Computed values

Task: estimate the DFT-r2SCAN result for HfSe2S [P21/m].
Answer: net magnetic moment μ 0.00 Bohr magnetons per atom

Q: What does DFT-r2SCAN give for ordered CdTe0.2S0.8 [I-4m2]?
A: The net magnetic moment μ is 0.00 Bohr magnetons per atom.